DFT (PBEsol) predicts that Pb2Ge5Si5 (space group P3m1) (+0.8% biaxial strain in the (0001) plane) has a volume of 24.4 Å3/atom.